DFT results

PET-OMat-S (machine-learned potential) gives a neutral sulfur antisite on the selenium site in Mo₃S₅Se (P3m1) (36-atom cell, from the pure elements) (remark: doubtful: it includes the strain energy of another functional's geometry) a formation enthalpy of -0.43 eV.
PET-MAD-S 1.6 (machine-learned potential) predicts that a zinc-for-gallium substitution in Cr₆GaGe (Pm-3) (1 in 4) has a substitution energy of 0.68 eV.
r2SCAN gives Hf₅Zr₂N₇ (I4/mmm) a ΔH_f of -1.90 eV per atom.
HSE06 gives a neutral vacant vanadium site (site 5 of 6) in ordered V₇W₀.₅Mo₀.₅ (Cmmm) (32-atom cell) a DOS within ~0.4 eV of E_F of 1.064 states/eV per atom.
MS-PBEl gives the (11-20) surface of BaMgZn2Ga2 (P-3m1) (8.8 Å film) (remark: doubtful: it includes the strain energy of another functional's geometry) a specific surface energy of 0.70 J m-2.
r2SCAN gives Mg₂LaZn₂ (I4/mmm) a ΔH_f of -0.26 eV per atom.
r2SCAN predicts that a neutral vacant scandium site (next to 6 Cu, 2 Mg and 6 Sc) in MgSc₆Cu₅ (Cmmm) (36-atom cell) has a DOS within ~0.4 eV of E_F of 0.737 states/eV per atom.
PBEsol predicts that Nb₄O₅(001) surface (P4₂/nmc) (4.8 Å film) has a specific surface energy of 2.20 J m-2.
r2SCAN predicts that Nb substituting for Hf in Hf2Ni9As (P4/mmm) (1 in 8) has a cell length a of 3.654 Å, a length of lattice vector c of 10.86 Å, an average distance from the dopant site to its 12 nearest neighbors of 2.563 Å and a change in cell volume per atom of -0.310 %.
r2SCAN gives neutral hydrogen at an interstitial site in Fe₄CoNi₃B₄ (Amm2) (36-atom cell, from the pure elements) a formation enthalpy of 0.48 eV.
optPBE-vdW gives ordered Cd₀.₂₅Zn₀.₇₅Se₀.₅Te₀.₅ (Pmm2) a theoretical largest energy gap near the Fermi level of 0.693 eV and a theoretical HOMO-LUMO gap of 0.693 eV.
MACE-MPA-0 (machine-learned potential) gives MgOsO₄ (P2/c) a G_VRH of 53.25 GPa, a Young's modulus (Voigt–Reuss–Hill average) of 138.2 GPa, a highest zone-center phonon frequency of the computed cell of 753.0 cm^-1, a VRH Poisson's ratio of 0.298, a longitudinal sound speed in the polycrystalline material of 5.172 km s⁻¹ and a polycrystalline transverse sound velocity of 2.776 km s⁻¹.
r2SCAN gives a neutral vacant calcium site in ordered Ba₁.₅Ca₀.₅Mg (P4/mmm) (24-atom cell) a DOS within ~0.4 eV of E_F of 1.111 states/eV per atom.
r2SCAN+D3(BJ) predicts that K₄InBr₂Cl₃ (C2/m) (remark: doubtful: it includes the strain energy of another functional's geometry) has a mixing energy relative to K₄InBr₅ and K₄InCl₅ in the I4/m structure of 6.025 meV/atom.
PBEsol gives a neutral Pd vacancy (5-fold site) in La2Pd3Zn4Al (P-4m2) (30-atom cell) a DOS within ~0.4 eV of E_F of 0.549 states/eV per atom.
MS-B86bl gives a slab model of the (0001) surface of Ru₄Co (about 11 Å thick ({111} on the underlying cubic axes), with Cu for the outermost Ru) (remark: doubtful) a work function Φ of 4.67 eV.
HSE06 gives YRh₄Si₂ (P4₂/mnm) a DOS within ~0.4 eV of E_F of 0.421 states/eV per atom.
HSE06 gives a neutral Hg vacancy (site 7 of 7) in Hg7Se2Te5 (Cm) (42-atom cell, from the pure elements) (remark: doubtful: it includes the strain energy of another functional's geometry) a formation enthalpy of 2.35 eV.
PBEsol predicts that nickel digermanide(110) surface (Fm-3m) (10.0 Å film) has a specific surface energy of 1.03 J m-2.
r2SCAN predicts that the (110) surface of Rh3CoGa4 (P4/mmm) (4.2 Å film) has a net magnetic moment μ of 0.19 μ_B/atom.
r2SCAN predicts that Al substituting for In (site 2 of 2) in In3GaAs2Sb2 (Pmm2) (1 in 12) has a theoretical HOMO-LUMO gap of 0.000 eV.
GAM predicts that a neutral vacant zinc site (next to 7 Ca, 1 Sr and 6 Zn) in SrCa₅Zn₆ (C2/m) (36-atom cell) has a DOS within ~0.4 eV of E_F of 0.715 states/eV per atom.
HSE06 gives a chlorine-for-oxygen substitution (site 2 of 8) in Ga₃AlSiO₈ (Cm) (1 in 16) a theoretical largest energy gap near the Fermi level of 4.044 eV and a theoretical HOMO-LUMO gap of 0.000 eV.
rVV10 gives La₂Y₂Zn₃Ga (R3m) a DOS within ~0.4 eV of E_F of 0.935 states/eV per atom.